{"compound": "chalcopyrite silver gallium diselenide", "system": "(110)-oriented surface", "method": "r2SCAN+rVV10", "surface energy [J/m²]": 0.46}
{"compound": "La2(CN2)3", "space_group": "R-3c", "system": "(01-12) surface", "method": "r2SCAN", "surface energy [J/m²]": 0.43}
{"compound": "Rh₂HoGe₂", "space_group": "I4/mmm", "system": "(104)-oriented surface", "method": "r2SCAN", "surface energy [J/m²]": 1.37}
{"compound": "BiLa₃O₂", "space_group": "I4/mmm", "system": "(103)-oriented surface", "method": "r2SCAN", "surface energy [J/m²]": 0.71}